binary-encounter-Bethe (BEB) theory on G0W0 levels//ωB97X-D3(BJ) run on gaseous InMe2(dmae), name: (2-dimethylaminoethoxo)dimethylindium (remark: not checked against measurements) finished: 10 eV total electron ionisation (EI) cross-section = 0.385 Å², 12 eV total electron ionisation (EI) cross-section = 1.42 Å², 15 eV total electron ionisation (EI) cross-section = 3.87 Å², 20 eV total electron ionisation (EI) cross-section = 9.49 Å², 30 eV total electron ionisation (EI) cross-section = 17.9 Å², 50 eV total electron ionisation (EI) cross-section = 25.1 Å²
r2SCAN+rVV10 run on single fluorine atom on the (100) face of nickel (remark: this method missed its lab check on barriers) finished: lowest hopping diffusion barrier = 0.046 eV
r2SCAN on HSE06 geometries run on HfZrO4 (space group Pc), hafnium vacancy complexed with a tungsten atom occupying a hafnium lattice site, polar orthorhombic phase, Hf and Zr in alternate (001) planes, charge -1, spin 1/2, about C1 symmetry, nucleus: W with 7 O at 1.74 to 2.30 Å, part of the defect, 3.67 Å from the atom with the most spin (remark: this charge is never the stable one) finished: Voronoi spin population of the atom = -0.001 electrons
r2SCAN run on Pb_Al at the Σ7 (321)[-111] STGB in fcc Al, one Pb atom per 0.30 nm² of boundary, pulled along its normal at 0 K with the lateral lattice held, 52-site bicrystal 4.9 Å across at its narrowest with boundaries 14 Å apart, strain counted from the clean bicrystal's length (remark: not fully relaxed) finished: maximum void radius (center to nearest nucleus) at 24% strain = 3.2 Å, greatest lateral slip between neighboring atoms at 24% applied strain = 2.5 Å
r2SCAN+rVV10 run on In5 cluster on Rh(111), lowest form found, unreacted with the surface (remark: this method missed its lab check; the program warned about an electronic state; the slab's magnetism may be an artefact) finished: cluster binding energy per atom vs. separated adatoms on the surface (positive = bound) = 0.10 eV, dissociation energy for loss of one atom as an isolated adatom = 0.17 eV, average binding energy per atom of the supported cluster, free-atom reference (positive = bound) = 3.83 eV, E_3 + E_2 − E_N (adsorbed clusters, N the total number of atoms) = 0.28 eV
r2SCAN run on bixbyite Y2O3, aluminum atom occupying an yttrium lattice site, charge +2, C2 symmetry, local vibrational mode: the 2nd highest of 2, mainly a stretch of O-Al (remark: may lie within the host's longitudinal optical band) finished: modal KE fraction (O neighbour, 1.82 Å from defect Al) = 0.52, fractional contribution of the defect's aluminum atom to the kinetic energy of the mode = 0.21, angle between ⟨111⟩ and the displacement of the defect Al atom = 7 deg
r2SCAN run on cubic V (space group Im-3m), fluorine diffusing interstitially, at the highest saddle for diffusion in three dimensions, F next to 4 V (remark: run without spin, though r2SCAN would give the crystal moments; rough, from a coarse k-mesh) finished: trace of the relaxation volume tensor = 11.1 Å^3
binary-encounter-Bethe (BEB) theory on G0W0 levels//ωB97X-D3(BJ) run on gaseous C6H5Br, name: bromobenzene (remark: not checked against measurements) finished: 10 eV total electron ionisation (EI) cross-section = 0.218 Å², 12 eV total electron ionisation (EI) cross-section = 1.16 Å², 15 eV total electron ionisation (EI) cross-section = 3.31 Å², 20 eV total electron ionisation (EI) cross-section = 7.26 Å², 30 eV total electron ionisation (EI) cross-section = 12.8 Å², 50 eV total electron ionisation (EI) cross-section = 17.2 Å²
RPBE//rev-vdW-DF2 run on reaction Ru(chd)(CO)3(g) + AlH(CH3)2(g) → RuAl(s) + 1/2 chd(g) + 1/2 C6H6(g) + 3 CO(g) + 2 CH4(g), chd: 1,3-cyclohexadiene (remark: this method missed its lab check, putting depositions too far uphill) finished: ΔE_rxn (electronic) = -0.79 eV, ΔG_rxn (200 °C, each gas at 1 bar) = -3.25 eV, ΔG_rxn (300 °C, each gas at 1 bar) = -3.74 eV, ΔG_rxn (400 °C, each gas at 1 bar) = -4.22 eV
r2SCAN+rVV10 run on adsorbate-free W (110) facet, Si atom (bonded to N and 3 C) of intact adsorbed SiMe3(NEt2), coverage 0.88 per nm² finished: silicon–nitrogen bond length = 1.83 Å, smallest bonded Si–C distance = 1.86 Å, largest bond length d(Si–C) = 1.88 Å, vertical offset Δz from the highest non-H atom of the pre-adsorption surface = 3.7 Å
HSE06 on r2SCAN geometries run on reduced-density amorphous InGaZnO4 (ρ = 4.75 g cm⁻³), In atom (neighbours O at 2.09, 2.13, 2.18 and 2.24 Å; H at 1.79 Å; nearest metal Ga at 2.99 Å; 1.79 Å from the defect) at an O vacancy holding two H (charge 0; as two H on metals; the missing O was bonded to 2 In, 1 Ga and 1 Zn; nearest metals In at 2.0 Å, Ga at 2.3 Å, Zn at 2.6 Å, In at 2.6 Å and Zn at 3.5 Å) (remark: such values missed their lab check, which had only other elements; a learned potential made the glass; includes a lasting rearrangement of the glass) finished: ¹¹⁵In NQCC (C_Q) = -96 MHz, EFG tensor asymmetry = 0.89
HSE06 on r2SCAN geometries run on rutile GeO2 (P42/mnm) containing 1.5×10²¹ cm⁻³ substitutional H on O sites (2.08% site fraction), periodic array of neutral dopants, at the undoped r2SCAN lattice, no spin-orbit coupling (remark: not checked against measurements) finished: unfolded-band spectral weight at k_F = 57 %, H character of the band at the Fermi surface = 0.7 %, Fermi-surface band character from the original atom on the dopant site, before substitution = 0.9 %
PBEsol on r2SCAN geometries run on hexagonal ZrB2 (space group P6/mmm), beryllium diffusing interstitially (remark: not checked against measurements) finished: E_m in the (001) plane = 1.20 eV, migration energy for three-dimensional diffusion = 1.67 eV, relative energy of the true interstitial configuration, referenced to the most stable configuration with the atom on a host site = 0.00 eV, diffusion barrier between interstitial sites, excluding paths that rest on a host atom's site = 1.20 eV
r2SCAN+rVV10 run on zero-bias junction of FE Hf0.5Zr0.5O2(001) (Pca2_1) with Ti-terminated TiN(111) on both sides, 8 cation planes thick, ordered alloy, rock-salt TiN strained to fit the film, abrupt single-domain model, polarization counted from cubic fluorite, polarized from bottom to top, with one O vacancy in the outermost layer at the bottom interface, one per 79 Å², neutral cell, planes counted from the interface that the polarization points away from (remark: not checked against measurements; the film became distorted at an interface) finished: defect-induced Δ(E_band − E_F) in cation plane 1 = 0.06 eV, defect-induced Δ(E_band − E_F) in cation plane 2 = -0.06 eV, defect-induced Δ(E_band − E_F) in cation plane 3 = -0.04 eV, defect-induced Δ(E_band − E_F) in cation plane 4 = -0.03 eV, defect-induced Δ(E_band − E_F) in cation plane 5 = -0.03 eV
r2SCAN+rVV10//rev-vdW-DF2 run on elementary step Mo(NH3)I2* → Mo(NH2)I2* + H* on β-Mo2N(001) (Mo/N termination) (remark: this method puts whole depositions too far uphill; the program warned about an electronic state) finished: surface reaction energy ΔE, each adsorbate in its own cell = -0.75 eV
rev-vdW-DF2 run on B adatom on free-standing monolayer 2H-MoSe2 (remark: the same atoms are lower as another defect; not checked against measurements) finished: binding energy of the free neutral atom to the sheet (positive if bound) = 2.59 eV
r2SCAN ΔSCF on r2SCAN+rVV10 geometries run on hydroxylated wurtzite ZnO(0001) surface with 5.6 OH per nm² in bridge sites, surface O atom (bonded to H and Zn; accepting an H bond from O; 0.6 Å above the adsorbate-free surface's top heavy atom) beside the adsorbed product of the step OH* + H2O2 → OOH* + H2O, coverage 0.92 per nm² (remark: the slab has an unscreened polarization field; the product may have lower forms) finished: ΔBE_final(O 1s) vs. substrate peak = 1.36 eV
r2SCAN+rVV10//rev-vdW-DF2 run on elementary step SiH3Cl* → SiH3* + Cl* on the Si-terminated (10-12) surface of NbSi2 at a preadsorbed Si coverage of 13.7 nm⁻², 1.53 nm² cell (remark: the same calculation in rev-vdW-DF2 missed its lab check on clean surfaces' barriers; the surface itself rearranges; the layer has a lower arrangement that the search missed) finished: reverse barrier referenced to the products adsorbed separately = 1.81 eV
rev-vdW-DF2 run on the reaction ZrCp2Cl* → ZrCp2* + Cl* on Si-terminated ZrSi2(021) (axes c < a < b) finished: d_TS(Zr-Cl), breaking bond = 3.22 Å, magnitude of the TS imaginary frequency with the slab atoms held fixed = 90 cm^-1, net Bader charge of the adsorbate at the transition state = 0.19 e, ZPE correction to the forward barrier = -0.01 eV
RPBE + harmonic transition-state theory on rescaled rev-vdW-DF2 geometries and vibrations run on inward diffusion of O at the Al/Ir-terminated IrAl(110) surface, the most weakly bound atom of an adsorbed layer of 5.9 O atoms/nm² (3 per cell), with the others left on the surface, from its most stable site on the surface to that up to 2.15 Å deep (remark: not checked against measurements; rough, as the saddle is mainly a motion of other atoms; the saddle leads to a state with another adatom moved) finished: common logarithm of the first-order rate constant (s⁻¹) at 200 °C = -16.7, common logarithm of the first-order rate constant (s⁻¹) at 300 °C = -11.5, common logarithm of the first-order rate constant (s⁻¹) at 400 °C = -7.9
PBEsol on HSE06 geometries run on zinc-blende GaP (space group F-43m), Zn on Ga's site next to a vacancy of P, charge +1, spin 1/2, about C3v symmetry, nucleus: P with 4 Ga at 2.32 to 2.39 Å, 2.32 Å from the atom with the most spin, mean of 3 alike (remark: this charge is never the stable one) finished: Voronoi spin population of the atom = 0.024 electrons
r2SCAN run on monoclinic HfO2 (space group P21/c), N on O's site next to Nb on Hf's site, in its lowest form at each charge (remark: the pair may not be bound; the supercell may bias an open shell's anisotropy; not checked against measurements) finished: P_min (q = -2, E_F at VBM), lowest principal value of the elastic dipole tensor P_ij (P > 0 for expansion) = 2.5 eV, elastic dipole tensor, middle principal component, q = -2, E_F at VBM, positive if the defect expands the lattice = 4.0 eV, largest elastic dipole eigenvalue at charge -2, Fermi energy at the valence-band maximum (positive if the lattice expands) = 13.2 eV
rev-vdW-DF2 run on an adlayer of atomic N on Ir(100), 1.19 nm² cell (remark: the surface itself rearranges) finished: E_f per adsorbate at 8.4 nm⁻² (average, referenced to N2(g)) = -0.02 eV, E_f per adsorbate at 10.1 nm⁻² (average, referenced to N2(g)) = 0.11 eV, E_f per adsorbate at 11.8 nm⁻² (average, referenced to N2(g)) = 0.23 eV, E_f per adsorbate at 13.4 nm⁻² (average, referenced to N2(g)) = 0.31 eV
r2SCAN+rVV10 run on α-cristobalite SiO2(101) with a single-silanol density of 4.9 nm⁻², band of the O-H stretch of OH bonded to Hf (the highest in wavenumber of 3 such; one mode per cell) at the reacting site before the step Hf-O-H* + TiCl4 → Hf-O-TiCl3* + HCl (earlier: HfCl4 binds at O-H and loses Cl as HCl, then H2O replaces the grafted group's Cl with OH, releasing HCl (three times)), 1.6 nm² cell (remark: not checked against measurements) finished: infrared intensity per cell for polarization perpendicular to the surface = 100 km/mol
ωB97X-D3(BJ) run on gaseous Ga(OH)2F finished: net dipole moment = 0.75 D
optB88-vdW//rev-vdW-DF2 run on Al(CH3CH(CH2)CH3)2(acac) adsorbed on Al/Cu-terminated θ-CuAl2(101), acac: acetylacetonate (remark: the same calculation in rev-vdW-DF2 missed its lab check on binding energies) finished: ΔG of adsorption at 200 °C and a pressure of 10 Pa, harmonic adsorbate model = 0.21 eV, ΔG of adsorption at 300 °C and a pressure of 10 Pa, harmonic adsorbate model = 0.55 eV, ΔG of adsorption at 400 °C and a pressure of 10 Pa, harmonic adsorbate model = 0.89 eV
HISS run on a Si dangling bond (backed by three Si) with added O near the interface of HfSiO4 on Si(001), 0.6 Å into the Si from interface 2, the lower (001) face of Si against HfSiO4 (remark: one site in one model; a metastable level in HSE06; a lower structure may be missing; the passivant also bonds to other atoms; the defect moves or rebonds away from this site; its rebonding leaves an atom further out short of a bond; the same calculation in HSE06 missed its lab check) finished: thermodynamic transition level ε(+1/0) relative to the Si valence band maximum = 0.59 eV
PBE0-D3(BJ)/SMD//B3LYP-D4 run on aqueous acid hydrolysis with H3O⁺ of the Sc–O bond of Sc(OH)2(H2O)–OSi(OH)3 (cluster model of Sc silicate), 3 further explicit waters, etchant at 1 mol/L, hydrolysis (remark: this method missed its lab check; the change with temperature is unreliable; the metal has fewer neighbors than in many solids, so may react far more easily than its film; the metal may hold too few waters; ωB97M-V's barriers on metals are below measured ones; forms with a further bridge, which can be much lower, were left out) finished: log10 of the Eyring rate constant per bond (s⁻¹) at 80 °C and 1 M etchant = 5.5, log10 of the Eyring rate constant per bond (s⁻¹) at 160 °C and 1 M etchant = 6.7
r2SCAN+rVV10 run on slab model of the tetragonal Hf0.5Zr0.5O2 (101) surface (P42/nmc, free-standing, 6 cation layers), indexed on a 3.6 × 3.6 × 5.2 Å cell, Hf and Zr in alternate planes, bare, doped with 1 Ta for Hf and 1 N for O per 45 Å² cell, dopants in the outermost cation layer (remark: not checked against measurements; the doped film is only metastable; the k-mesh can miss a band edge) finished: depth of the valence band maximum below the vacuum level of the face near the dopants = 6.97 eV, ionization energy I of the face farther from the dopants = 6.73 eV, E_EA at the dopant-side face = 3.00 eV, depth of the conduction band minimum below the vacuum level of the far face = 2.76 eV, calculated bandgap energy (counting any surface states) = 4.0 eV
r2SCAN with HSE06 band edges run on cubic Zn4SeS3 (space group P-43m), cerium atom occupying a zinc lattice site, an ordered alloy, in the growth that favours it most, with chemical potentials relative to the elements of -3.15 eV for Ce and -0.01 eV for Zn (remark: not checked against measurements) finished: defect formation energy at the valence band maximum (q = +2) = 0.01 eV, defect formation energy at the valence band maximum (q = +1) = 0.12 eV, defect formation energy at the valence band maximum (q = 0) = 2.92 eV, defect formation energy at the valence band maximum (q = -1) = 6.05 eV, energy of defect formation with the Fermi level at the gap centre = 1.64 eV
G0W0@ωB97X-D3(BJ)//ωB97X-D3(BJ) run on gaseous N2F2, name: difluorodiazene (remark: not checked against measurements) finished: electron binding energy of occupied level 7, numbered downward from the highest with degenerate levels taken together = 21.2 eV, electron binding energy of occupied level 8, numbered downward from the highest with degenerate levels taken together = 23.3 eV, electron binding energy of occupied level 9, numbered downward from the highest with degenerate levels taken together = 33.2 eV, electron binding energy of occupied level 10, numbered downward from the highest with degenerate levels taken together = 39.3 eV, electron binding energy of occupied level 11, numbered downward from the highest with degenerate levels taken together = 40.9 eV
r2SCAN+rVV10 run on bilayer of PtSSe (Se-Pt-S from the bottom) on H-MoTe2 with its upper layer shifted 7/12 of the cell's long diagonal from AbA AbC stacking, sites lettered from the bottom, anions in capitals, strained to a common lattice, AbA BcA is at 1/3 (remark: not checked against measurements) finished: E_rel (reference: AbA BcA stacking) = 12.74 meV per unit cell, interlayer separation measured between the facing planes of atoms = 3.421 Å, potential step (top vacuum minus bottom vacuum) = -809.0 mV